{"formula": "non-crystalline HfO₂ with 6.7 surface OH groups per square nanometer", "case": "reaction O-H* + Hf(NMe2)4 → O-Hf(NMe2)3* + HNMe2 (Hf(NMe2)4 = tetrakis(dimethylamido)hafnium) at a full inhibitor layer of p-toluidine (bound by toluidine + OH* → C7H8N* + H2O; 4.2 per nm²), 1.19 nm² cell, gas at 10 Pa", "xc": "transition-state theory on rev-vdW-DF2//r2SCAN+rVV10", "remark": "not checked against measurements; from a constrained structure, not a true saddle; one patch of a glass that a learned potential made; with estimated vibrations", "log10(k/s⁻¹) from the adsorbed state at 250 °C": -48.5}